Calculated properties

Formula; Case; Theory; Remark; Result
P42/mnm CrO2(100) on Fm-3m TiC(100), fit 2; -; r2SCAN+rVV10; -; "work of interfacial separation 1.20 J/m2; shortest nearest-neighbour distance across the interface 1.96 Å; contact potential difference Φ(CrO2) − Φ(TiC) 1.84 eV"
trigonal Pr2O2Se(01-11)/monoclinic BiVO4(11-1); -; r2SCAN+rVV10; -; "work of interfacial separation 0.659 J/m2; shortest nearest-neighbour distance across the interface 2.11 Å; interface dipole potential step ΔV 0.376 eV"
monazite NdPO4(010)/cubic Si(110); -; r2SCAN+rVV10; -; "work of interfacial separation 0.758 J/m2; shortest nearest-neighbour distance across the interface 1.78 Å; interface dipole potential step ΔV -0.903 eV"
Fm-3m NaF(100) on Fm-3m KCl(100), fit 2; -; r2SCAN+rVV10 with HSE06 band edges; -; "VBO (NaF − KCl) -1.06 eV; CBO (NaF − KCl) 1.19 eV"
solid solution of tin in silver at a temperature of 800 K; -; r2SCAN meta-GGA; -; "grain boundary segregation free energy -0.116 eV; segregation energy at the most favourable site -0.277 eV; excess volume per solute atom 5.85 Å3"
R-3c Ga2O3(0001) on P-3m1 BaMg2Bi2(0001); -; r2SCAN+rVV10 with HSE06 band edges; -; "VBO (Ga2O3 − BaMg2Bi2) -4.22 eV; CBO (Ga2O3 − BaMg2Bi2) -0.157 eV"
orthorhombic BiVO4(010)/orthorhombic K2S3(010); -; r2SCAN+rVV10; -; "work of interfacial separation 0.517 J/m2; shortest nearest-neighbour distance across the interface 2.68 Å; interface dipole potential step ΔV 2.15 eV"
Bi3Au on a-HfO2; -; r2SCAN meta-GGA; "a learned potential made the glass; this method failed a lab check: effective work function on HfO₂"; effective metal work function 4.35 eV
orthorhombic YGe3(001)/InSe(0001) (P6_3/mmc); -; r2SCAN+rVV10; this method failed a lab check: work of separation; work of interfacial separation 0.447 J/m2
Pt(001) on Nb2O5(111) (B-type pentoxide structure); -; r2SCAN+rVV10; this method failed a lab check: a work of adhesion's change between two substrates; "work of separation (WoS) 1.07 J/m2; min(W_sep, 2γ_metal) 1.07 J/m2; contact angle (CA) 125 °"
cubic FeCo(110)/C15 ScNi2(110); -; r2SCAN+rVV10; -; "work of interfacial separation 4.22 J/m2; shortest nearest-neighbour distance across the interface 2.18 Å; contact potential difference Φ(FeCo) − Φ(ScNi2) 0.852 eV"
P63mc MgTe(10-10) on Aea2 Si2CN4(100); -; r2SCAN+rVV10; -; "work of interfacial separation 0.621 J/m2; shortest nearest-neighbour distance across the interface 2.10 Å; interface dipole potential step ΔV 1.40 eV"
monoclinic ZrSe3(101)/cubic AlAs(110) interface, coincidence cell 2; -; r2SCAN+rVV10 with HSE06 band edges; -; "VBO (ZrSe3 − AlAs) 0.545 eV; CBO (ZrSe3 − AlAs) -0.488 eV"
δ-Ni2Si(101)/trigonal CaZn2As2(0001); -; r2SCAN+rVV10; -; "shortest nearest-neighbour distance across the interface 2.34 Å; interface dipole potential step ΔV 0.837 eV"
tetragonal AlInAs2(100) [zincblende (110)]/zinc-blende ZnTe(110); -; r2SCAN+rVV10; -; "work of interfacial separation 1.30 J/m2; shortest nearest-neighbour distance across the interface 2.42 Å; interface dipole potential step ΔV 0.110 eV"
orthorhombic Sb2Se3(100)/tetragonal Ga2AsP(100) [zincblende (110)]; -; r2SCAN+rVV10; -; "work of interfacial separation 0.390 J/m2; shortest nearest-neighbour distance across the interface 2.61 Å; interface dipole potential step ΔV -0.649 eV"
body-centered tetragonal In(101)/1T-PdTe2(0001); -; r2SCAN+rVV10; -; "work of interfacial separation 0.909 J/m2; shortest nearest-neighbour distance across the interface 3.01 Å; contact potential difference Φ(In) − Φ(PdTe2) -0.944 eV"
rhombohedral ScCl3(0001)/cubic Si(111) interface; -; r2SCAN+rVV10 with HSE06 band edges; -; "VBO (ScCl3 − Si) -2.62 eV; CBO (ScCl3 − Si) 1.41 eV"
orthorhombic TcP3(100)/tetragonal HfO2(101) interface; -; r2SCAN+rVV10 with HSE06 band edges; -; "VBO (TcP3 − HfO2) 4.10 eV; CBO (TcP3 − HfO2) -1.25 eV"
C40 TaGe2(10-10)/orthorhombic YSi(001), coincidence cell 3; -; r2SCAN+rVV10; -; "work of interfacial separation 2.32 J/m2; shortest nearest-neighbour distance across the interface 2.46 Å; contact potential difference Φ(TaGe2) − Φ(YSi) 0.826 eV"
auricupride (Cu3Au); (221) slab; r2SCAN meta-GGA; -; surface energy γ 1.48 J/m2
monoclinic TaSb2(20-1)/cubic TiN(100); -; r2SCAN+rVV10; -; "work of interfacial separation 1.22 J/m2; shortest nearest-neighbour distance across the interface 2.84 Å; contact potential difference Φ(TaSb2) − Φ(TiN) 2.03 eV"
F-43m ScAuSn(110) on P42/mnm SnO2(100); -; r2SCAN+rVV10 with HSE06 band edges; -; "VBO (ScAuSn − SnO2) 3.62 eV; CBO (ScAuSn − SnO2) 0.921 eV"
Pnma ZrPtGe(001) on I41/amd YPO4(100); -; r2SCAN+rVV10; this method failed a lab check: work of separation; work of interfacial separation 0.873 J/m2